Computed values

Crystal & System & Functional & Remark & Shortest N(adsorbate)-Ta(surface) bond length [Å] & Largest adsorption-induced change in C-N bond length [Å] & Largest adsorption-induced change in N-H bond length [Å] \\
\hline
HNMe2 adsorbed on bare θ-TaN(0001), ending in Ta & molecularly adsorbed at 1.12 per nm² & r2SCAN+rVV10 & the surface is metastable, as it has a lower form & 2.32 & 0.026 & 0.010 \\